Computed values

YSc₂InN₄ (R3̄m, rhombohedral), -3.6% uniaxial strain along [0001] by GGA-PBEsol => cell volume per atom 12.1 Å3/atom